| formula | space group | functional | r2SCAN electronic dielectric constant |
|---|---|---|---|
| In6AlAs7 | R3 | r2SCAN | 11.77 |
| LaBe$_3$H$_9$ (lanthanum beryllium hydride) | C222$_1$, #20 | r2SCAN | 3.51 |